Calculated properties

When an O atom (neighbours Ga at 2.04 Å (which has 5 O), In at 2.12 Å (6 O), In at 2.13 Å (5 O), In at 2.49 Å (5 O); 2.61 Å from the defect) at an O vacancy (charge +1; the missing O was bonded to 3 In and 1 Zn; nearest metals In at 2.1 Å, In at 2.3 Å, In at 2.4 Å, Zn at 2.4 Å and Zn at 3.0 Å) in non-crystalline InGaZnO4 is calculated with LAK on r²SCAN geometries (remark: not checked against measurements; a learned potential made the glass; it may ionize in a larger cell; this form is never the stable one in HSE06), the one-third of the trace of the ¹⁷O hyperfine tensor is -90.0 MHz, the smallest-magnitude principal component of the oxygen-17 hyperfine interaction is -83.0 MHz, the oxygen-17 principal hyperfine parameter A of intermediate magnitude is -83.0 MHz and the principal value of A(¹⁷O) with the largest magnitude is -103 MHz. When an O atom (neighbours Zn at 1.99 Å (which has 4 O), In at 2.09 Å (5 O), Zn at 2.16 Å (4 O), Zn at 2.16 Å (5 O); 2.43 Å from the defect) at interstitial H (charge 0; as H on metal; nearest metals Zn at 1.7 Å, Zn at 1.7 Å, Ga at 2.5 Å, Zn at 2.9 Å and In at 3.4 Å) in non-crystalline In–Ga–Zn oxide with [In]:[Ga]:[Zn] = 1:3:6 is calculated with LAK on r²SCAN geometries (remark: a learned potential made the glass; the structure isn't a minimum in HSE06; this form is never the stable one in HSE06), the one-third of the trace of the ¹⁷O hyperfine tensor is -39.9 MHz, the smallest-magnitude principal component of the oxygen-17 hyperfine interaction is -24.5 MHz, the oxygen-17 principal hyperfine parameter A of intermediate magnitude is -24.8 MHz and the principal value of A(¹⁷O) with the largest magnitude is -70.4 MHz. When an O atom (neighbours Ga at 1.86 Å (which has 4 O), Ga at 1.88 Å (4 O), Zn at 1.97 Å (4 O); H at 2.27 Å; 2.27 Å from the defect) at interstitial H (charge 0; as H on metal; nearest metals Zn at 1.8 Å, Zn at 2.3 Å, Ga at 2.5 Å, Ga at 2.9 Å and Ga at 3.1 Å) in amorphous Ga-Zn mixed oxide with a molar Ga-to-Zn ratio of 5:1 is calculated with HSE06 on r²SCAN geometries (remark: a learned potential made the glass; this form is never the stable one in HSE06), the one-third of the trace of the ¹⁷O hyperfine tensor is -44.8 MHz, the smallest-magnitude principal component of the oxygen-17 hyperfine interaction is -26.5 MHz, the oxygen-17 principal hyperfine parameter A of intermediate magnitude is -26.6 MHz and the principal value of A(¹⁷O) with the largest magnitude is -81.3 MHz. We ran HSE06 on r²SCAN geometries on an O atom (neighbours Ga at 2.02 Å (which has 5 O), Zn at 2.05 Å (4 O), In at 2.14 Å (6 O), Zn at 2.15 Å (5 O); 2.64 Å from the defect) at interstitial H (charge 0; as H on metal; nearest metals Zn at 1.8 Å, Ga at 2.2 Å, In at 3.2 Å, In at 3.3 Å and Ga at 3.3 Å) in non-crystalline In–Ga–Zn oxide with [In]:[Ga]:[Zn] = 1:2:1 (remark: a learned potential made the glass; the structure isn't a minimum in HSE06; this form is never the stable one in HSE06) and found that its one-third of the trace of the ¹⁷O hyperfine tensor is -14.7 MHz, its smallest-magnitude principal component of the oxygen-17 hyperfine interaction is -3.3 MHz, its oxygen-17 principal hyperfine parameter A of intermediate magnitude is -3.5 MHz and its principal value of A(¹⁷O) with the largest magnitude is -37.2 MHz. When an O atom (neighbours Ga at 1.79 Å (which has 3 O), Zn at 1.93 Å (4 O), Zn at 2.04 Å (4 O); 2.87 Å from the defect) at an O vacancy (charge +1; the missing O was bonded to 1 Ga and 2 Zn; nearest metals Ga at 1.8 Å, Zn at 1.9 Å, Zn at 2.0 Å, Zn at 3.2 Å and Ga at 3.2 Å) in amorphous Ga-Zn mixed oxide with a molar Ga-to-Zn ratio of 1:5 is calculated with LAK on r²SCAN geometries (remark: not checked against measurements; a learned potential made the glass; this form is never the stable one in HSE06), the one-third of the trace of the ¹⁷O hyperfine tensor is -27.9 MHz, the smallest-magnitude principal component of the oxygen-17 hyperfine interaction is -15.1 MHz, the oxygen-17 principal hyperfine parameter A of intermediate magnitude is -15.6 MHz and the principal value of A(¹⁷O) with the largest magnitude is -52.9 MHz. When an O atom (neighbours Ga at 1.81 Å (which has 3 O), Ga at 2.07 Å (5 O), In at 2.29 Å (6 O); 2.25 Å from the defect) at an O vacancy (charge +1; the missing O was bonded to 3 Ga; nearest metals Ga at 1.2 Å, Ga at 1.8 Å, Ga at 3.3 Å, Ga at 3.6 Å and Ga at 3.6 Å) in amorphous In-Ga mixed oxide with a molar In-to-Ga ratio of 1:5 is calculated with DFT (r2SCAN) (remark: not checked against measurements; a learned potential made the glass; this form is never the stable one in HSE06), the one-third of the trace of the ¹⁷O hyperfine tensor is -37.2 MHz, the smallest-magnitude principal component of the oxygen-17 hyperfine interaction is -27.2 MHz, the oxygen-17 principal hyperfine parameter A of intermediate magnitude is -27.7 MHz and the principal value of A(¹⁷O) with the largest magnitude is -56.7 MHz. When an O atom (neighbours Ga at 1.87 Å (which has 4 O), Ga at 1.87 Å (3 O), Ga at 2.13 Å (5 O), In at 2.56 Å (6 O); 2.9 Å from the defect) at an O vacancy (charge +1; the missing O was bonded to 3 Ga and 1 Zn; nearest metals Ga at 1.7 Å, Ga at 2.0 Å, Ga at 2.4 Å, Zn at 2.6 Å and Ga at 3.6 Å) in non-crystalline In–Ga–Zn oxide with [In]:[Ga]:[Zn] = 1:4:1 is calculated with HSE06 on r²SCAN geometries (remark: not checked against measurements; a learned potential made the glass; this form is never the stable one in HSE06), the one-third of the trace of the ¹⁷O hyperfine tensor is -28.9 MHz, the smallest-magnitude principal component of the oxygen-17 hyperfine interaction is -17.9 MHz, the oxygen-17 principal hyperfine parameter A of intermediate magnitude is -18.3 MHz and the principal value of A(¹⁷O) with the largest magnitude is -50.4 MHz. We ran LAK on r²SCAN geometries on an O atom (neighbours Ga at 1.80 Å (which has 3 O), Ga at 1.84 Å (4 O), In at 2.17 Å (6 O); 3.1 Å from the defect) at an O vacancy (charge +1; the missing O was bonded to 1 In and 3 Ga; nearest metals Ga at 1.8 Å, Ga at 1.8 Å, Ga at 2.3 Å, In at 2.8 Å and Ga at 3.1 Å) in amorphous In-Ga mixed oxide with a molar In-to-Ga ratio of 1:2 (remark: not checked against measurements; a learned potential made the glass; this form is never the stable one in HSE06) and found that its one-third of the trace of the ¹⁷O hyperfine tensor is -43.2 MHz, its smallest-magnitude principal component of the oxygen-17 hyperfine interaction is -35.6 MHz, its oxygen-17 principal hyperfine parameter A of intermediate magnitude is -35.7 MHz and its principal value of A(¹⁷O) with the largest magnitude is -58.3 MHz. When an O atom (neighbours Ga at 1.89 Å (which has 4 O), Ga at 1.94 Å (4 O), In at 2.18 Å (5 O), Zn at 2.28 Å (4 O); 2.11 Å from the defect) at an O vacancy (charge +1; the missing O was bonded to 1 In, 1 Ga and 1 Zn; nearest metals Zn at 1.7 Å, Ga at 1.9 Å, In at 2.6 Å, Ga at 3.0 Å and Ga at 3.0 Å) in non-crystalline In–Ga–Zn oxide with [In]:[Ga]:[Zn] = 1:3:2 is calculated with HSE06 on r²SCAN geometries (remark: not checked against measurements; a learned potential made the glass; this form is never the stable one in HSE06), the one-third of the trace of the ¹⁷O hyperfine tensor is -75.6 MHz, the smallest-magnitude principal component of the oxygen-17 hyperfine interaction is -67.8 MHz, the oxygen-17 principal hyperfine parameter A of intermediate magnitude is -68.1 MHz and the principal value of A(¹⁷O) with the largest magnitude is -90.9 MHz. When an O atom (neighbours Ga at 1.81 Å (which has 4 O), Ga at 1.85 Å (3 O), Ga at 1.92 Å (5 O); 3.21 Å from the defect) at an O vacancy (charge +1; the missing O was bonded to 2 Ga and 2 Zn; nearest metals Ga at 1.7 Å, Zn at 2.0 Å, Ga at 2.5 Å, Zn at 2.7 Å and Zn at 2.9 Å) in amorphous Ga-Zn mixed oxide with a molar Ga-to-Zn ratio of 1:1 is calculated with DFT (r2SCAN) (remark: not checked against measurements; a learned potential made the glass; this form is never the stable one in HSE06), the one-third of the trace of the ¹⁷O hyperfine tensor is -26.9 MHz, the smallest-magnitude principal component of the oxygen-17 hyperfine interaction is -17.6 MHz, the oxygen-17 principal hyperfine parameter A of intermediate magnitude is -17.9 MHz and the principal value of A(¹⁷O) with the largest magnitude is -45.3 MHz. When an O atom (neighbours Ga at 1.84 Å (which has 4 O), Zn at 1.93 Å (4 O), In at 2.10 Å (3 O); 3.16 Å from the defect) at an O vacancy holding two H (charge +1; as one H on metal and a hydroxyl; the missing O was bonded to 2 In and 1 Ga; nearest metals Ga at 1.9 Å, In at 2.4 Å, In at 2.5 Å, Zn at 3.2 Å and Zn at 3.7 Å) in amorphous In-Ga-Zn oxide (In:Ga:Zn = 5:1:6) is calculated with HSE06 on r²SCAN geometries (remark: not checked against measurements; a learned potential made the glass; this form is never the stable one in HSE06), the one-third of the trace of the ¹⁷O hyperfine tensor is -81.0 MHz, the smallest-magnitude principal component of the oxygen-17 hyperfine interaction is -71.0 MHz, the oxygen-17 principal hyperfine parameter A of intermediate magnitude is -71.0 MHz and the principal value of A(¹⁷O) with the largest magnitude is -100 MHz. When an O atom (neighbours Zn at 1.96 Å (which has 4 O), Zn at 1.97 Å (4 O), Zn at 2.01 Å (4 O), Zn at 2.02 Å (4 O); 2.6 Å from the defect) at interstitial H (charge 0; as H on metal; nearest metals Zn at 1.7 Å, In at 2.4 Å, Zn at 2.8 Å, In at 2.9 Å and Zn at 3.1 Å) in amorphous In-Zn mixed oxide with a molar In-to-Zn ratio of 1:2 is calculated with HSE06 on r²SCAN geometries (remark: a learned potential made the glass; the structure isn't a minimum in HSE06; this form is never the stable one in HSE06), the one-third of the trace of the ¹⁷O hyperfine tensor is -23.6 MHz, the smallest-magnitude principal component of the oxygen-17 hyperfine interaction is -7.3 MHz, the oxygen-17 principal hyperfine parameter A of intermediate magnitude is -7.4 MHz and the principal value of A(¹⁷O) with the largest magnitude is -56.2 MHz. When an O atom (neighbours Ga at 1.84 Å (which has 4 O), Zn at 1.96 Å (4 O), Zn at 2.01 Å (4 O); H at 2.17 Å; 2.17 Å from the defect) at interstitial H (charge 0; as H on metal; nearest metals Zn at 1.8 Å, Zn at 2.3 Å, Zn at 2.4 Å, Ga at 2.7 Å and Ga at 2.8 Å) in amorphous Ga-Zn mixed oxide with a molar Ga-to-Zn ratio of 1:2 is calculated with LAK on r²SCAN geometries (remark: a learned potential made the glass; the structure isn't a minimum in HSE06; this form is never the stable one in HSE06), the one-third of the trace of the ¹⁷O hyperfine tensor is -71.0 MHz, the smallest-magnitude principal component of the oxygen-17 hyperfine interaction is -37.0 MHz, the oxygen-17 principal hyperfine parameter A of intermediate magnitude is -38.0 MHz and the principal value of A(¹⁷O) with the largest magnitude is -137 MHz. We ran LAK on r²SCAN geometries on an O atom (neighbours Ga at 1.91 Å (which has 3 O), Ga at 1.92 Å (4 O), Ga at 1.92 Å (4 O), Zn at 2.36 Å (4 O); 3.17 Å from the defect) at an O vacancy (charge +1; the missing O was bonded to 2 Ga and 1 Zn; nearest metals Zn at 1.6 Å, Ga at 1.7 Å, Ga at 2.7 Å, Ga at 3.2 Å and Ga at 3.5 Å) in amorphous Ga-Zn mixed oxide with a molar Ga-to-Zn ratio of 2:1 (remark: not checked against measurements; a learned potential made the glass; this form is never the stable one in HSE06) and found that its one-third of the trace of the ¹⁷O hyperfine tensor is -34.6 MHz, its smallest-magnitude principal component of the oxygen-17 hyperfine interaction is -22.8 MHz, its oxygen-17 principal hyperfine parameter A of intermediate magnitude is -22.9 MHz and its principal value of A(¹⁷O) with the largest magnitude is -58.1 MHz. When an O atom (neighbours Ga at 1.84 Å (which has 4 O), Zn at 1.86 Å (3 O), In at 2.14 Å (5 O); 2.74 Å from the defect) at an O vacancy (charge +1; the missing O was bonded to 1 In and 3 Zn; nearest metals Zn at 1.7 Å, Zn at 1.7 Å, Zn at 1.9 Å, In at 2.4 Å and Ga at 3.6 Å) in non-crystalline In–Ga–Zn oxide with [In]:[Ga]:[Zn] = 1:1:4 is calculated with DFT (r2SCAN) (remark: not checked against measurements; a learned potential made the glass; this form is never the stable one in HSE06), the one-third of the trace of the ¹⁷O hyperfine tensor is -28.9 MHz, the smallest-magnitude principal component of the oxygen-17 hyperfine interaction is -19.1 MHz, the oxygen-17 principal hyperfine parameter A of intermediate magnitude is -19.4 MHz and the principal value of A(¹⁷O) with the largest magnitude is -48.3 MHz. When an O atom (neighbours Zn at 1.91 Å (which has 4 O), Zn at 1.97 Å (4 O), Zn at 2.01 Å (4 O), Ga at 2.15 Å (5 O); 2.49 Å from the defect) at interstitial H (charge 0; as H on metal; nearest metals Zn at 1.7 Å, In at 2.0 Å, Zn at 2.8 Å, Zn at 2.9 Å and Zn at 3.0 Å) in non-crystalline In–Ga–Zn oxide with [In]:[Ga]:[Zn] = 2:1:3 is calculated with HSE06 on r²SCAN geometries (remark: a learned potential made the glass; the structure isn't a minimum in HSE06; this form is never the stable one in HSE06), the one-third of the trace of the ¹⁷O hyperfine tensor is -16.0 MHz, the smallest-magnitude principal component of the oxygen-17 hyperfine interaction is 0.5 MHz, the oxygen-17 principal hyperfine parameter A of intermediate magnitude is 0.7 MHz and the principal value of A(¹⁷O) with the largest magnitude is -49.1 MHz. When an O atom (neighbours Zn at 2.10 Å (which has 5 O), In at 2.14 Å (5 O), In at 2.17 Å (5 O), In at 2.19 Å (5 O); 3.12 Å from the defect) at an O vacancy (charge +1; the missing O was bonded to 2 In and 2 Zn; nearest metals In at 2.0 Å, Zn at 2.4 Å, In at 2.5 Å, Zn at 2.7 Å and Zn at 2.8 Å) in amorphous In-Zn oxide (In:Zn = 1:3) is calculated with DFT (r2SCAN) (remark: not checked against measurements; a learned potential made the glass; it may ionize in a larger cell; this form is never the stable one in HSE06), the one-third of the trace of the ¹⁷O hyperfine tensor is -38.5 MHz, the smallest-magnitude principal component of the oxygen-17 hyperfine interaction is -29.6 MHz, the oxygen-17 principal hyperfine parameter A of intermediate magnitude is -29.7 MHz and the principal value of A(¹⁷O) with the largest magnitude is -56.0 MHz. We ran DFT (r2SCAN) on an O atom (neighbours Ga at 1.87 Å (which has 3 O), Ga at 1.87 Å (4 O), Ga at 1.96 Å (4 O); 3.08 Å from the defect) at an O vacancy (charge +1; the missing O was bonded to 2 In and 2 Ga; nearest metals Ga at 1.8 Å, Ga at 2.1 Å, In at 2.2 Å, In at 2.5 Å and Zn at 3.3 Å) in non-crystalline In–Ga–Zn oxide with [In]:[Ga]:[Zn] = 2:3:1 (remark: not checked against measurements; a learned potential made the glass; this form is never the stable one in HSE06) and found that its one-third of the trace of the ¹⁷O hyperfine tensor is -56.5 MHz, its smallest-magnitude principal component of the oxygen-17 hyperfine interaction is -49.1 MHz, its oxygen-17 principal hyperfine parameter A of intermediate magnitude is -49.4 MHz and its principal value of A(¹⁷O) with the largest magnitude is -70.9 MHz. When an O atom (neighbours Ga at 1.86 Å (which has 4 O), Zn at 2.00 Å (4 O), In at 2.23 Å (5 O); H at 2.20 Å; 2.2 Å from the defect) at interstitial H (charge 0; as H on metal; nearest metals Zn at 1.7 Å, Zn at 1.9 Å, In at 2.7 Å, Ga at 3.1 Å and In at 3.3 Å) in non-crystalline In–Ga–Zn oxide with [In]:[Ga]:[Zn] = 3:1:2 is calculated with LAK on r²SCAN geometries (remark: a learned potential made the glass; the structure isn't a minimum in HSE06; this form is never the stable one in HSE06), the one-third of the trace of the ¹⁷O hyperfine tensor is -82.0 MHz, the smallest-magnitude principal component of the oxygen-17 hyperfine interaction is -49.0 MHz, the oxygen-17 principal hyperfine parameter A of intermediate magnitude is -50.0 MHz and the principal value of A(¹⁷O) with the largest magnitude is -146 MHz. When an O atom (neighbours Zn at 1.99 Å (which has 4 O), In at 2.15 Å (6 O), In at 2.20 Å (5 O), In at 2.31 Å (6 O); 2.74 Å from the defect) at an O vacancy holding two H (charge +1; as two H on metals; the missing O was bonded to 4 In and 1 Zn; nearest metals Zn at 1.9 Å, In at 2.4 Å, In at 2.6 Å, In at 2.8 Å and In at 2.8 Å) in amorphous In-Zn mixed oxide with a molar In-to-Zn ratio of 5:1 is calculated with LAK on r²SCAN geometries (remark: a learned potential made the glass; the structure isn't a minimum in HSE06; this form is never the stable one in HSE06), the one-third of the trace of the ¹⁷O hyperfine tensor is -14.6 MHz, the smallest-magnitude principal component of the oxygen-17 hyperfine interaction is -5.5 MHz, the oxygen-17 principal hyperfine parameter A of intermediate magnitude is -5.5 MHz and the principal value of A(¹⁷O) with the largest magnitude is -32.9 MHz. We ran LAK on r²SCAN geometries on an O atom (neighbours Ga at 2.02 Å (which has 5 O), In at 2.05 Å (4 O), In at 2.10 Å (5 O); 2.67 Å from the defect) at an O vacancy (charge +1; the missing O was bonded to 4 In; nearest metals In at 1.9 Å, In at 2.1 Å, In at 2.3 Å, In at 2.5 Å and Ga at 3.4 Å) in amorphous In-Ga mixed oxide with a molar In-to-Ga ratio of 2:1 (remark: not checked against measurements; a learned potential made the glass; it may ionize in a larger cell; this form is never the stable one in HSE06) and found that its one-third of the trace of the ¹⁷O hyperfine tensor is -61.7 MHz, its smallest-magnitude principal component of the oxygen-17 hyperfine interaction is -48.8 MHz, its oxygen-17 principal hyperfine parameter A of intermediate magnitude is -48.9 MHz and its principal value of A(¹⁷O) with the largest magnitude is -87.3 MHz. We ran HSE06 on r²SCAN geometries on an O atom (neighbours Ga at 1.85 Å (which has 4 O), Ga at 1.96 Å (4 O), Ga at 2.07 Å (5 O); 2.6 Å from the defect) at an O vacancy (charge +1; the missing O was bonded to 3 Ga; nearest metals Ga at 1.7 Å, Ga at 2.3 Å, Ga at 3.1 Å, Ga at 3.3 Å and Ga at 3.6 Å) in non-crystalline Ga2O3 (remark: not checked against measurements; a learned potential made the glass; this form is never the stable one in HSE06) and found that its one-third of the trace of the ¹⁷O hyperfine tensor is -55.8 MHz, its smallest-magnitude principal component of the oxygen-17 hyperfine interaction is -47.0 MHz, its oxygen-17 principal hyperfine parameter A of intermediate magnitude is -47.7 MHz and its principal value of A(¹⁷O) with the largest magnitude is -72.5 MHz. We ran HSE06 on r²SCAN geometries on an O atom (neighbours Ga at 1.86 Å (which has 4 O), Zn at 1.94 Å (3 O), Zn at 2.05 Å (4 O), Zn at 2.06 Å (4 O); 2.91 Å from the defect) at an O vacancy (charge +1; the missing O was bonded to 2 In and 2 Zn; nearest metals Zn at 1.8 Å, Zn at 1.9 Å, In at 2.2 Å, In at 2.6 Å and Ga at 3.3 Å) in amorphous In-Ga-Zn oxide (In:Ga:Zn = 2:1:2) (remark: not checked against measurements; a learned potential made the glass; it may ionize in a larger cell; this form is never the stable one in HSE06) and found that its one-third of the trace of the ¹⁷O hyperfine tensor is -63.6 MHz, its smallest-magnitude principal component of the oxygen-17 hyperfine interaction is -54.7 MHz, its oxygen-17 principal hyperfine parameter A of intermediate magnitude is -55.0 MHz and its principal value of A(¹⁷O) with the largest magnitude is -81.0 MHz. We ran HSE06 on r²SCAN geometries on an O atom (neighbours Zn at 1.90 Å (which has 4 O), Zn at 1.93 Å (4 O), Zn at 2.05 Å (4 O), In at 2.30 Å (5 O); 2.5 Å from the defect) at interstitial H (charge 0; as H on metal; nearest metals Zn at 1.8 Å, In at 2.0 Å, Zn at 2.8 Å, Zn at 2.9 Å and Zn at 3.0 Å) in amorphous In-Zn mixed oxide with a molar In-to-Zn ratio of 1:5 (remark: a learned potential made the glass; the structure isn't a minimum in HSE06; this form is never the stable one in HSE06) and found that its one-third of the trace of the ¹⁷O hyperfine tensor is -28.2 MHz, its smallest-magnitude principal component of the oxygen-17 hyperfine interaction is -15.7 MHz, its oxygen-17 principal hyperfine parameter A of intermediate magnitude is -15.8 MHz and its principal value of A(¹⁷O) with the largest magnitude is -53.2 MHz.